DFT results

| Crystal | System | Method | Remark | Result |
|---|---|---|---|---|
| gas-phase ion-pair formation e⁻ + BBr3(NCMe) → BBr3⁻ + MeCN⁺ + e⁻ | NCMe: acetonitrile | ωB97M-V//ωB97X-D3(BJ) | not checked against measurements | reaction threshold energy from thermochemistry at 0 K 11.53 eV |
| amorphous Si3N4 with 4.3 NH2 and 4.3 NH per nm² | reaction N-H* + Hf(NO3)4 → N-Hf(NO3)3* + HNO3 at a full inhibitor layer of acetic acid (bound by AcOH + NH2* → C2H3O2* + NH3; 4.3 per nm²), less one molecule per cell,, 1.16 nm² cell, gas at 10 Pa | transition-state theory on HSE06-D3(BJ)//r2SCAN+rVV10 | not checked against measurements; its edge-sharing tetrahedra may be unusually reactive; one patch of a glass that a learned potential made; the slab has a lower form; with estimated vibrations | Arrhenius activation energy E_a with the adsorbed state as initial state, T = 250 °C 1.35 eV; log10 of the first-order rate constant for reaction of the adsorbed species, in s⁻¹, at 250 °C 0.1; log10 k_r (reverse reaction, k_r in s⁻¹) at 250 °C 4.2; log10 of the fraction of impinging molecules that react at 250 °C -9.4 |
| gas-phase dissociation AlCl(OMe) → Al(OMe) + Cl | - | ωB97M-V//ωB97X-D3(BJ) | not checked against measurements | bond cleavage energy at 0 K 2.81 eV |
| SiH4/β-Ga2O3(010) (clean surface) | coverage 0.73 per nm², reacted: split into SiH3 (on O) and H (on Ga), 1 Si-H bond opened | RPBE-D3//r2SCAN+rVV10 | not checked against measurements; the surface is metastable, as it has a lower form; other products may be lower | reactive adsorption energy from the gas (negative if exothermic) -1.92 eV |
| gas-phase abstraction from SiF4 by CH3 to form SiF3 and CH3F | - | CCSD(T)//ωB97X-D3(BJ) | the same calculation in ωB97M-V missed its lab check on activation energies | enthalpy barrier at 298 K with respect to the free reactants on the doublet potential energy surface 302.4 kJ/mol |
| H_O in the TiN(001)–m-ZrO2(010)–TiN(001) capacitor stack | distance to the outermost electrode plane 1.8 Å, interface 1, neighbours: 1 Ti, 2 Zr, sheet density 9.2×10¹³ cm⁻² | r2SCAN | one site in one model | defect-to-electrode electron transfer (Bader charge analysis) 0.27; d(H–Ti), shortest bond of the H atom 1.95 Å; Bader charge of the H atom -0.66 e |
| a-SiO2 (4.1 OH/nm²) | reaction O-H* + HfCp(NMe2)3 → O-Hf(C5H5)(NMe2)2* + HNMe2 (HfCp(NMe2)3 = (cyclopentadienyl)tris(dimethylamido)hafnium) at a full inhibitor layer of acetic acid (bound by AcOH + OH* → C2H3O2* + H2O; 3.4 per nm²), surface cell area 1.45 nm², p = 10 Pa | transition-state theory on rev-vdW-DF2//r2SCAN+rVV10 | not checked against measurements; an unconfirmed saddle; one patch of a glass that a learned potential made; the slab has a lower form; with estimated vibrations | Arrhenius activation energy E_a with the adsorbed state as initial state, T = 250 °C 0.88 eV; log10 of the first-order rate constant for reaction of the adsorbed species, in s⁻¹, at 250 °C 1.7; log10 k_r (reverse reaction, k_r in s⁻¹) at 250 °C 12.5; log10 of the fraction of impinging molecules that react at 250 °C -11.8 |
| Si | interstitial vanadium atom, charge 0, spin 5/2, about Td symmetry, nucleus: Si with 4 Si at 2.36 Å, 6.09 Å from the atom with the most spin, mean of 24 alike | DD-PBE0 on HSE06 geometries | the ground state is unsure; the isotropic part lacks core polarization | A_iso(²⁹Si) -2.53 MHz; ²⁹Si anisotropic hyperfine parameter b (with A∥ = a + 2b) -0.15 MHz |
| the gas-phase dissociative electron attachment e⁻ + AsCl2(NEtMe) → AsCl(NEtMe)⁻ + Cl | - | PBE0-D3(BJ)//ωB97X-D3(BJ) | not checked against measurements | reaction threshold energy from thermochemistry at 0 K 2.00 eV |
| CH3CH2O adsorbed on the Ru (0001) facet | - | rev-vdW-DF2 | this method missed its lab check | ΔE_f (vs. CH4(g), H2O(g), H2(g)) 0.70 eV |
| clean Si-Co-Si trilayer-terminated CoSi2(111) | Cl atom (bonded to Si and Co of the surface) of reacted InCl3 (split into Cl2In (on Co and Si) and Cl (on Co and Si)), adsorbate coverage of 0.91 per nm² | PBEsol ΔSCF on r2SCAN+rVV10 geometries | not checked against measurements; other products may be lower | ΔE_B(Cl 2p3/2) relative to In-bonded Cl in InCl3 gas with the surface's pre-adsorption work function added -1.90 eV |
| SiGe (F-43m) with Bi on 6.25% of the Si sites (1.5×10²¹ cm⁻³) | ordered alloy, periodic array of neutral dopants, at the undoped r2SCAN lattice, no spin-orbit coupling | TASK on r2SCAN geometries | not checked against measurements; the band is ill-defined at some k-points; the sampled k-points may miss some valleys | E_F − E_C 0.365 eV |